Simulation summary

Task: estimate the binary-encounter-Bethe (BEB) theory on Hartree-Fock orbitals with an ωB97M-V threshold result for gaseous ZnMe(dmp) (name: (3-dimethylaminopropyl)(methyl)zinc) (remark: not checked against measurements).
Answer: peak value of the total electron ionisation cross-section Q_ion 21.0 Å² and E(σ_max) for electron-impact ionization 78 eV

Q: What does binary-encounter-Bethe (BEB) theory on Hartree-Fock orbitals with an ωB97M-V threshold give for gaseous GaS (name: gallium monosulfide) (remark: not checked against measurements)?
A: The peak value of the total electron ionisation cross-section Q_ion is 7.55 Å² and the E(σ_max) for electron-impact ionization is 57 eV.

Task: estimate the binary-encounter-Bethe (BEB) theory on Hartree-Fock orbitals with an ωB97M-V threshold result for gaseous FeH(CO) (name: carbonylhydridoiron) (remark: not checked against measurements; Hartree-Fock's electronic state may differ from DFT's).
Answer: peak value of the total electron ionisation cross-section Q_ion 6.25 Å² and E(σ_max) for electron-impact ionization 87 eV

Task: estimate the binary-encounter-Bethe (BEB) theory on Hartree-Fock orbitals with an ωB97M-V threshold result for gaseous ZrMe (name: methylzirconium) (remark: not checked against measurements; Hartree-Fock's electronic state may differ from DFT's; a ground state's spin is unsure).
Answer: peak value of the total electron ionisation cross-section Q_ion 9.66 Å² and E(σ_max) for electron-impact ionization 54 eV

Q: What does binary-encounter-Bethe (BEB) theory on Hartree-Fock orbitals with an ωB97M-V threshold give for gaseous NiF2 (name: nickel difluoride) (remark: not checked against measurements; Hartree-Fock's electronic state may differ from DFT's)?
A: The peak value of the total electron ionisation cross-section Q_ion is 4.72 Å² and the E(σ_max) for electron-impact ionization is 130 eV.

Task: estimate the binary-encounter-Bethe (BEB) theory on Hartree-Fock orbitals with an ωB97M-V threshold result for gaseous Nb(SiH3)Cl4 (name: tetrachloro(silyl)niobium) (remark: not checked against measurements; Hartree-Fock's electronic state may differ from DFT's).
Answer: peak value of the total electron ionisation cross-section Q_ion 19.8 Å² and E(σ_max) for electron-impact ionization 70 eV

Task: estimate the binary-encounter-Bethe (BEB) theory on Hartree-Fock orbitals with an ωB97M-V threshold result for gaseous VO (name: vanadium monoxide) (remark: not checked against measurements; Hartree-Fock's electronic state may differ from DFT's).
Answer: peak value of the total electron ionisation cross-section Q_ion 5.26 Å² and E(σ_max) for electron-impact ionization 75 eV

Task: estimate the binary-encounter-Bethe (BEB) theory on Hartree-Fock orbitals with an ωB97M-V threshold result for gaseous BaI2 (name: barium diiodide) (remark: not checked against measurements; too low, as an outer core shell is left out).
Answer: peak value of the total electron ionisation cross-section Q_ion 17.4 Å² and E(σ_max) for electron-impact ionization 44 eV

Q: What does binary-encounter-Bethe (BEB) theory on Hartree-Fock orbitals with an ωB97M-V threshold give for gaseous Al(OH) (name: hydroxoaluminium) (remark: not checked against measurements)?
A: The peak value of the total electron ionisation cross-section Q_ion is 5.10 Å² and the E(σ_max) for electron-impact ionization is 61 eV.

Task: estimate the binary-encounter-Bethe (BEB) theory on Hartree-Fock orbitals with an ωB97M-V threshold result for gaseous MeSH (name: methanethiol).
Answer: peak value of the total electron ionisation cross-section Q_ion 7.09 Å²

Task: estimate the binary-encounter-Bethe (BEB) theory on Hartree-Fock orbitals with an ωB97M-V threshold result for gaseous SiHFClI (name: chlorofluoroiodosilane) (remark: not checked against measurements).
Answer: peak value of the total electron ionisation cross-section Q_ion 11.6 Å² and E(σ_max) for electron-impact ionization 68 eV

Q: What does binary-encounter-Bethe (BEB) theory on Hartree-Fock orbitals with an ωB97M-V threshold give for gaseous SiCl2(py) (name: dichloro(pyridine)silicon) (remark: not checked against measurements)?
A: The peak value of the total electron ionisation cross-section Q_ion is 21.2 Å² and the E(σ_max) for electron-impact ionization is 70 eV.